Computed values

Formula & System & Method & Remark & Result \\
\hline
SiH2Cl adsorbed on Si-terminated C54-TiSi2(111) precovered with 3.9 (Cp) per nm² & simulation cell of 1.82 nm² in the surface plane & rev-vdW-DF2 & the layer has a lower arrangement that the search missed & shortest Si_ads–Si_surf distance 2.28 Å; minimum bond length from adsorbed-species silicon to surface titanium 2.83 Å; minimum bond length from adsorbed-species hydrogen to surface titanium 1.93 Å; longest Si-H bond length in the adsorbate 1.57 Å; r(Si–Cl) within the adsorbate 2.09 Å \\
SiH$_{3}$SiH$_{2}$SiH$_{2}$ on the Si-terminated (112) surface of tetragonal MoSi$_{2}$ bearing 4.0 PF$_{3}$ species per nm² & simulation cell of 1.24 nm² in the surface plane & rev-vdW-DF2 & the surface itself rearranges; the layer rearranges into a lower form than its reference; an adsorbed state may be short-lived; the layer has a lower arrangement that the search missed; the search may have missed a lower arrangement of the layer & shortest Si_ads–Si_surf distance 2.38 Å; longest Si-H bond length in the adsorbate 1.50 Å; r$_{max}$(Si–Si), adsorbate-internal bonds 2.35 Å \\
SiH$_{2}$Cl on Ni/Si-terminated NiSi(111) at an EtCp precoverage of 1.9 per nm² & simulation cell of 1.54 nm² in the surface plane & rev-vdW-DF2 & - & shortest Si_ads–Si_surf distance 2.35 Å; r(Si–H) within the adsorbate 1.50 Å; r(Si–Cl) within the adsorbate 2.11 Å \\